Simulation summary

PbCaTiZrO6 (F-43m) | LDA+U | theoretical band-gap energy: 2.69 eV
HgZn3S3Te (Cm, no. 8), +1.5% uniaxial strain along [001], other dimensions held | HSE06+D3(BJ)-ATM | theoretical band-gap energy: 0.85 eV
La5YO9 (P3m1, no. 156), +1.5% biaxial strain in the (11-20) plane | PBE0@PBE (remark: doubtful) | theoretical band-gap energy: 6.51 eV
ZnCdO2 (Cm, no. 8), +2% biaxial strain in the (010) plane, other dimensions held | RPBE (remark: doubtful: the gap is so narrow that the bands may be crossed or inverted) | theoretical band-gap energy: 0.14 eV
Pt3PdSi4 (Pm, no. 6), -2% biaxial strain in the (010) plane | GGA-PBEsol | theoretical band-gap energy: 0.00 eV
WMoSe6 (Cmmm, no. 65) | HSE | theoretical band-gap energy: 0.00 eV
BiNb2Ge2Sb (P4mm, no. 99), +0.8% biaxial strain in the (100) plane | LDA | theoretical band-gap energy: 0.00 eV
GaBP2 (P-4m2, no. 115), at 15 GPa | SCAN | theoretical band-gap energy: 0.31 eV